DFT results

Formula; Case; Theory; Result
first intermediate in the aqueous cleavage of the B-N bond of B(NH2)(OH)-NHB(NH2)2 (a cluster model of boron nitride) by water (helped by H3PO4); "3 further explicit waters, etchant at 1 mol/L, associative path; at this point: adduct"; B3LYP-D4/C-PCM; B-N distance (bond to the leaving group) 1.500 Å
first intermediate in the aqueous cleavage of the B-N bond of B(NH2)2-NHB(NH2)2 (a cluster model of boron nitride) by HF; "3 further explicit waters, etchant at 1 mol/L, associative path; at this point: adduct"; B3LYP-D4/C-PCM; "B-N distance (bond to the leaving group) 1.497 Å; B-F distance (new bond) 1.464 Å; angle between the new bond and the bond to the leaving group 111 degrees"